Simulation summary

Mg_In at the TiN(001)/InP(001) interface (1.43×10¹⁴ per cm²) was studied in DFT (r2SCAN) (remark: a nearly equal site gives another shift; the reference site may not be converged; a lone dopant may differ; an idealized interface; this method failed its lab check on Si and Ge), where its segregation energy (from the interior of InP) equals -0.63 eV.
substitutional Sb at the SiO2/Si(001) interface, Si site, abrupt interface model (1.69×10¹⁴ per cm²) was studied in hybrid DFT (HSE06) (remark: a nearly equal site gives another shift; an idealized interface; this method failed its lab check), where its segregation energy (from the interior of Si) equals 0.17 eV.
C in place of Ge or Si at the interface of PtSi(110) on Si0.5Ge0.5(111) (0.63×10¹⁴ per cm²) was studied in DFT (r2SCAN) (remark: another sort of site lies lower; an idealized interface; this method failed its lab check), where its segregation energy (from the interior of Si0.5Ge0.5) equals -1.46 eV and its segregation energy (from the interior of PtSi) equals -3.90 eV.
SiO2/Si(001):B_Si, interface site, graded model (0.42×10¹⁴ per cm²) was studied in DFT (r2SCAN) (remark: a nearly equal site gives another shift; an idealized interface; this method failed its lab check), where its segregation energy (from the interior of Si) equals -0.11 eV.